Computed values

r2SCAN with HSE06 band edges gives the ZnO(000-1)–MoN interface (remark: this method failed its lab check) an electron barrier of 0.60 eV and a hole barrier of 1.90 eV.